Computed values

[PBEsol+DMFT] D022 NbAl3 (I4/mmm), Co substituting for Al (site 2 of 2), 1 in 27: largest persistent d-electron local moment in the paramagnet = 1.088 Bohr magnetons, max. instantaneous d moment = 1.719 Bohr magnetons
[SevenNet-0 (machine-learned potential)] Cu3Au (P63/mmc), lithium substituting for copper (LiCu), 1 in every 18 substituted: substitutional energy = -0.65 eV
[DFT-LDA] Cu8Ni4Sr (C2/m): DOS within ~0.4 eV of E_F = 0.610 states/eV per atom
[DFT-LDA] In3Rh3Nb3Li2Na (Imm2) (remark: doubtful): electron band mass = 0.24 m₀
[r2SCAN+SOC] Ga3ZnLa (I4mm), germanium substituting for gallium (GeGa) (5-fold site), 1 in every 15 substituted: DOS within ~0.4 eV of E_F = 0.260 states/eV per atom
[DFT-LDA] Cr3Si-type Nb3Si, arsenic substituting for silicon (AsSi), 1 in every 8 substituted (remark: doubtful: it includes the strain energy of another functional's geometry): substitutional energy = -0.06 eV
[HSE12s] CaCu2P2 (I4/mmm), neutral Cu vacancy, 25-atom cell: DOS within ~0.4 eV of E_F = 0.100 states/eV per atom
[r²SCAN] FeAsO4 (P-1): lattice constant a = 5.301 Å, unit-cell edge length b = 5.397 Å, lattice parameter c = 6.509 Å